First-principles data

## HfO2:Ti (Pca2₁, Ti on 12.5% of cation sites), clamped to the polar phase's (111) plane at -2% biaxial strain, in its own lowest orientation, one quasi-random Hf28Ti4O64 cell
r2SCAN+rVV10 results
mean net Bader charge of Ti: 2.36 e
mean net Bader charge of Hf: 2.72 e
mean net Bader charge of O: -1.34 e